Computed values

tetragonal germanium oxide, +1.6% biaxial strain in the (001) plane, other dimensions held
functional: DFT (PBEsol)
calculated band gap: 1.67 eV
experimental value: unstrained GeO2 (rutile, P42/mnm): optical gap 5.35 eV (direct-allowed transition)

Ag₂TaNbO₆ in R3, rhombohedral, -1% biaxial strain in the (0001) plane
functional: rev-vdW-DF2
energy relative to the unstrained cell: 1.903 meV/atom
mean in-plane stress, positive in tension: -2.520 GPa

Zn₄SSe₂Te in Pmm2, orthorhombic, -1% uniaxial strain along [100]
functional: DFT (PBE)
electron effective mass: 0.11 m_e

Hg₃Zn₅Se₈ in Pm, monoclinic
functional: DFT (PBE)
lattice constant a: 7.267 Å
lattice constant b: 4.182 Å
lattice constant c: 13.97 Å
density: 6.193 g/cm³
mean distance to the nearest neighbour: 2.526 Å
β of the conventional cell: 99.87 °